{"formula": "BaSrLa₂F₁₀", "sg": "#5", "xc": "HSE06", "remark": "doubtful", "hole mass (harmonic mean over directions) [m_e]": 2.404}
{"formula": "SrSn2Te3", "sg": "P-3m1", "xc": "r²SCAN", "hole mass (harmonic mean over directions) [m_e]": 0.173}
{"formula": "Cu2In2S3O", "sg": "Cm", "xc": "r²SCAN", "hole mass (harmonic mean over directions) [m_e]": 0.994, "highest zone-centre vibration of the computed cell [cm⁻¹]": 526.6, "energy of mixing from CuInO2 and CuInS2 in the R-3m structure [meV/atom]": 85.54}
{"formula": "Al₄GaP₃Se₃", "sg": "#25", "xc": "optB88-vdW", "hole mass (harmonic mean over directions) [m_e]": 0.800}